## CoMn4V4 (#139)
DFT (PBEsol) results
E_form: -0.1 eV/atom

## C12Cl8AuN5O3 (#5)
r2SCAN+D3(BJ) results
remark: doubtful: it includes the strain energy of another functional's geometry
E_form: 0.0 eV/atom

## MgCa4Te4S (#71)
MS1 results
remark: doubtful: it includes the strain energy of another functional's geometry
E_form: -1.6 eV/atom

## Sn2AgCa (#129)
hybrid DFT (HSE06) results
E_form: -0.3 eV/atom

## Zn2HgBeTe4 (#160)
hybrid DFT (HSE06) results
remark: doubtful: it includes the strain energy of another functional's geometry
E_form: -0.4 eV/atom

## SnAu (#71)
vdW-DF2 results
remark: doubtful: it includes the strain energy of another functional's geometry
E_form: 0.0 eV/atom
expt.: SnAu (hexagonal, P63/mmc): formation enthalpy -30.5 kJ/mol, or -0.158 eV/atom (298 K)

## CaYB2S6 (R-3)
rSCAN results
remark: doubtful: it includes the strain energy of another functional's geometry
E_form: -1.2 eV/atom

## IrFeMn4Ta2 (#6)
DFT (PBEsol) results
remark: not the ground state
E_form: -0.1 eV/atom